Simulation summary

delafossite AuAlO₂ (No. 166), (112̄0) face, d_slab = 4.3 Å
functional: DFT-PBE
ionization energy: 4.7 eV

orthorhombic ordered In₀.₅Ga₀.₅As₀.₅Sb₀.₅ (No. 25), (100) face, d_slab = 10.9 Å
functional: DFT (LDA)
ionization energy: 4.7 eV

trigonal ordered Cd₀.₅Zn₀.₅Te (No. 156), (112̄0) face, d_slab = 9.0 Å
functional: PBE+D3
ionization energy: 5.4 eV

Li4AlTaO6 (Amm2), (010) surface, 5.2 Å film
functional: DFT-PBEsol
ionization energy: 5.1 eV